DFT results

PBEsol predicts that AgRh3Cu6 in Pm has an average distance between Rh and its 12 nearest neighbours of 2.657 Å and an average distance between Ag and its 12 nearest neighbours of 2.676 Å.
r²SCAN predicts that PtRhCu10 in C2/m has an average distance between Rh and its 12 nearest neighbours of 2.585 Å and an average distance between Pt and its 12 nearest neighbours of 2.594 Å.